First-principles data

RaU(PO4)2 (C2/c, #15)
functional: r²SCAN+U
saturation magnetisation μ_0M_s: 0.14 T

Li4VBr6F (Cm)
functional: r²SCAN+U+rVV10 shifted to the HSE06 gap
RI (long-wavelength limit): 1.82
clamped-ion dielectric permittivity ε(∞): 3.30
n at 589 nm: 1.88
zero-frequency electronic birefringence Δn(0): 0.012
optical birefringence at 589 nm: 0.024
Abbe value: 16